LAK gives PdIn (Pm-3m) (+1.5% biaxial strain in the (111) plane) (remark: doubtful) an E(ε) − E(0) of 3.125 meV atom⁻¹.
r²SCAN gives TiRhCu₂ (#139) (+3% [100] uniaxial strain, lateral dimensions fixed) (remark: doubtful) an E(ε) − E(0) of 8.341 meV atom⁻¹.
PBE0 predicts that Hf3ZrPd4Ge4 (Pm) (+1% biaxial strain in the (001) plane) has an E(ε) − E(0) of 3.116 meV atom⁻¹ and an average in-plane normal stress (+ tensile, − compressive) of 2.897 GPa.
r²SCAN gives Cd₇BeS₆Se₂ (#156) (+2% (112̄0) biaxial strain, out-of-plane dimension fixed) (remark: doubtful: two programs disagree under PBEsol) an E(ε) − E(0) of 7.390 meV atom⁻¹.
MACE-MPA-0 (machine-learned potential) predicts that Ta₃WB₃ (#160) (uniaxial strain ∥ [0001]: +0.75%) has an E(ε) − E(0) of 0.303 meV atom⁻¹ and a uniaxial tensile stress (negative in compression) of 1.019 GPa.
SevenNet-0 (machine-learned potential) gives Zr₃Pd₂NiAl₃ (#189) (uniaxial strain ∥ [112̄0]: -0.5%) (remark: doubtful: it relaxed to a cell whose proportions differ from the given one's by over 8%) an E(ε) − E(0) of 0.028 meV atom⁻¹ and a uniaxial tensile stress (negative in compression) of -0.112 GPa.
PET-MAD-S 1.6 (machine-learned potential) predicts that BaPd₂Sb₂ (#139) (uniaxial strain ∥ [100]: +1.2%) has an E(ε) − E(0) of 1.053 meV atom⁻¹ and a uniaxial tensile stress (negative in compression) of 1.089 GPa.
bond-order (force field) gives SC16 gallium arsenide ((001)-plane biaxial strain: +0.8%) an E(ε) − E(0) of -0.391 meV atom⁻¹ and an average in-plane normal stress (+ tensile, − compressive) of 1.125 GPa.
PBEsol predicts that Sr₆AsP₂At₃ (#12) (uniaxial strain ∥ [100]: +1%) has an E(ε) − E(0) of 0.502 meV atom⁻¹ and a uniaxial tensile stress (negative in compression) of 0.486 GPa.
r²SCAN gives ordered MgSi₀.₅Ge₀.₅O₃ (#1) (uniaxial strain ∥ [001]: -1.5%) an E(ε) − E(0) of 0.787 meV atom⁻¹ and a uniaxial tensile stress (negative in compression) of -1.790 GPa.
r²SCAN gives ordered CdS₀.₆Te₀.₄ (#44) ((010)-plane biaxial strain: -0.75%) an E(ε) − E(0) of 0.971 meV atom⁻¹ and an average in-plane normal stress (+ tensile, − compressive) of -0.585 GPa.
r²SCAN gives Sc₉Al₃O₂ (#164) (uniaxial strain ∥ [112̄0]: -1.2%) an E(ε) − E(0) of 1.222 meV atom⁻¹ and a uniaxial tensile stress (negative in compression) of -1.790 GPa.
MACE-MPA-0 (machine-learned potential) predicts that In3AsS3 (Cm) (-2.25% biaxial strain in the (010) plane) has an E(ε) − E(0) of 5.500 meV atom⁻¹ and an average in-plane normal stress (+ tensile, − compressive) of -1.385 GPa.
PBEsol gives anatase titanium dioxide ((001)-plane biaxial strain: +2%) an E(ε) − E(0) of 7.971 meV atom⁻¹ and an average in-plane normal stress (+ tensile, − compressive) of 5.846 GPa.
MACE-MPA-0+D3(BJ) (machine-learned potential) predicts that Hf2Zr2Se7Te (Pm) (-1.5% uniaxial strain along [100]) has an E(ε) − E(0) of 1.749 meV atom⁻¹ and a uniaxial tensile stress (negative in compression) of -1.507 GPa.
PET-OMat-S (machine-learned potential) predicts that K₃In₂Br₅ (#139) ((100)-plane biaxial strain: -1.2%) has an E(ε) − E(0) of 0.907 meV atom⁻¹ and an average in-plane normal stress (+ tensile, − compressive) of -0.325 GPa.
MACE-MPA-0 (machine-learned potential) gives NbGeC₂ (#156) ((0001)-plane biaxial strain: +2%) an E(ε) − E(0) of 8.942 meV atom⁻¹ and an average in-plane normal stress (+ tensile, − compressive) of 5.187 GPa.
PET-OMAD-S (machine-learned potential) predicts that Pd4Ag (R-3m) (+2% uniaxial strain along [11-20]) has an E(ε) − E(0) of 1.831 meV atom⁻¹ and a uniaxial tensile stress (negative in compression) of 1.885 GPa.
PBEsol gives Ti3Al (P63/mmc) (+1% biaxial strain in the (11-20) plane, other dimensions held) an E(ε) − E(0) of 2.848 meV atom⁻¹ and an average in-plane normal stress (+ tensile, − compressive) of 2.782 GPa.
Stillinger-Weber (force field) gives ordered Hg₀.₄Cd₀.₆Se₀.₈Te₀.₂ (#44) ((100)-plane biaxial strain: +1%) an E(ε) − E(0) of 1.571 meV atom⁻¹ and an average in-plane normal stress (+ tensile, − compressive) of 0.865 GPa.
r²SCAN gives ordered Zr₀.₅Ti₀.₅Co (#225) (-2.4% (111) biaxial strain, out-of-plane dimension fixed) (remark: doubtful) an E(ε) − E(0) of 19.31 meV atom⁻¹.
LDA gives Ruddlesden-Popper Ba2ZrO4 (I4/mmm) (+3% uniaxial strain along [001], other dimensions held) an E(ε) − E(0) of 8.702 meV atom⁻¹ and a uniaxial tensile stress (negative in compression) of 5.619 GPa.
rev-vdW-DF2 gives Bi₂Sb₄SeTe₈ (#8) ((001)-plane biaxial strain: +2.4%) an E(ε) − E(0) of 7.099 meV atom⁻¹ and an average in-plane normal stress (+ tensile, − compressive) of 1.399 GPa.
MACE-MPA-0 (machine-learned potential) predicts that Nb5Ni (Cmmm) (+1% uniaxial strain along [001]) has an E(ε) − E(0) of 0.782 meV atom⁻¹ and a uniaxial tensile stress (negative in compression) of 1.463 GPa.
CHGNet 0.3.0 (machine-learned potential) gives TiB (Pnma) (-1.2% biaxial strain in the (010) plane) an E(ε) − E(0) of 2.152 meV atom⁻¹ and an average in-plane normal stress (+ tensile, − compressive) of -2.893 GPa.
r²SCAN gives L12 NbRu₃ (#221) (uniaxial strain ∥ [110]: +2.4%) (remark: doubtful) an E(ε) − E(0) of 7.610 meV atom⁻¹.
PBEsol gives Pb₃SnMgTe₅ (#160) (-3% [112̄0] uniaxial strain, lateral dimensions fixed) an E(ε) − E(0) of 7.264 meV atom⁻¹ and a uniaxial tensile stress (negative in compression) of -2.542 GPa.
MACE-MPA-0 (machine-learned potential) gives ordered InAs₀.₅P₀.₅ (#123) (shear strain of +2.25% between the [001] and [110] directions) an E(ε) − E(0) of 0.858 meV atom⁻¹ and a τ_shear of 0.548 GPa.
r²SCAN gives NaCl (R3m) (+1.5% biaxial strain in the (11-20) plane) an E(ε) − E(0) of 0.540 meV atom⁻¹ and an average in-plane normal stress (+ tensile, − compressive) of 0.249 GPa.
r²SCAN gives Cd₃Be₂Se₄Te (#160) (uniaxial strain ∥ [0001]: +3%) an E(ε) − E(0) of 6.681 meV atom⁻¹ and a uniaxial tensile stress (negative in compression) of 2.874 GPa.
rev-vdW-DF2 gives WTi₂S₂Se₄ (#156) ((0001)-plane biaxial strain: -2%) an E(ε) − E(0) of 10.30 meV atom⁻¹ and an average in-plane normal stress (+ tensile, − compressive) of -3.672 GPa.
r²SCAN gives TaNiGa (#63) (-3% (010) biaxial strain, out-of-plane dimension fixed) (remark: doubtful) an E(ε) − E(0) of 36.09 meV atom⁻¹.